DFT results

We ran HSE06 on Mn3Ir2Pt10Ga [Pmm2] (close pair) (remark: doubtful: it includes the strain energy of another functional's geometry) and found that its defect–defect interaction energy (negative if attractive) is -0.107 eV.
We ran LDA on the titanium aluminum germanide Ti$_8$Al$_7$Ge [Immm] (close pair) (remark: doubtful: it includes the strain energy of another functional's geometry) and found that its defect–defect interaction energy (negative if attractive) is 0.059 eV.